crystal & symmetry & system & theory & remark & formation enthalpy [eV] \\
\hline
Sc$_2$IrInO$_8$ & Cmmm, orthorhombic & neutral Li$_{i}$, pure-element reservoirs, 24-atom supercell & DFT (LDA) & doubtful: it includes the strain energy of another functional's geometry & -3.45 \\